slab model of the orthorhombic Pbcn ZrO2 (011) surface (free-standing, 7 cation layers), pristine surface, indexed using lattice parameters 5.0, 5.6 and 5.2 Å; r2SCAN+rVV10 (remark: not checked against measurements; the Pbcn crystal isn't quite a minimum; the film left that phase as it relaxed, and what it became depends on the search); excess stress per surface in the direction of the 5.03 Å cell edge (positive values tensile): -4.22 N/m; excess in-plane normal force per unit width per face perpendicular to the 5.03 Å cell edge (positive in tension): -1.00 N/m; absolute off-diagonal in-plane component of the excess stress tensor per face, with one axis along the 5.03 Å cell edge: 0.28 N/m